compound  case  functional  remark  result
α-cristobalite SiO2(101) with 4.9 single silanols per nm²  Cl atom (in ClH2NOV; bonded to V) of the adsorbed product of the step O-VOCl2* + NH3 → O-VOCl(NH2)* + HCl (earlier: VOCl3 binds at O-H and loses Cl as HCl), coverage 0.61 per nm²  PBEsol ΔSCF on r2SCAN+rVV10 geometries  not checked against measurements; the product may have lower forms  Cl 2p3/2 XPS chemical shift referenced to the Cl atom bonded to V in the free VOCl3 molecule -1.31 eV
hydroxylated monoclinic HfO2 (-111) facet with 2.3 terminal OH and 2.3 μ-OH groups per nm²  Cl atom (bonded to Hf of the surface) of reacted PCl3 (split into Cl2P (on Hf and O) and Cl (on Hf)), coverage 0.76 × 10¹⁴ cm⁻²  PBEsol ΔSCF on r2SCAN+rVV10 geometries  not checked against measurements; other products may be lower  Cl 2p3/2 XPS chemical shift referenced to the Cl atom bonded to P in the free PCl3 molecule -3.53 eV